Q: What does rev-vdW-DF2//r2SCAN+rVV10 give for the etch step (*Si)SiCl3 + Cl(g) → *Si• + SiCl4(g) (Cl• breaking the last Si-Si back bond) on Si(111) with one H on each top Si atom (1.15 nm² cell) (remark: r2SCAN+rVV10 missed its lab check on barriers; a barrierless path may exist; a lower path may exist; semilocal DFT tends to lower or remove radicals' barriers; the saddle covers only part of the step; the saddle may be that of another motion)?
A: The reaction barrier with respect to the adsorbed reactant is 0.00 eV, the reverse activation barrier relative to the adsorbed products is 1.40 eV and the overall energy barrier, desorption included (largest energy rise from any state to any later state) is 0.34 eV.

Task: estimate the ωB97M-V//r2SCAN+rVV10 result for the etch step (*O)2Si(OH)2 + SF4(g) → (*O)2SiF(OH) + SF3(OH)(g) (SF4 replacing OH) on hydroxylated (0001) surface of α-quartz SiO$_{2}$ with 9.7 geminal silanol groups nm⁻² (1.44 nm² cell) (remark: r2SCAN+rVV10 missed its lab check on barriers).
Answer: reaction barrier with respect to the adsorbed reactant 1.01 eV, saddle-point energy relative to the separated reactants 0.71 eV, reverse activation barrier relative to the adsorbed products 0.94 eV and overall energy barrier, desorption included (largest energy rise from any state to any later state) 1.01 eV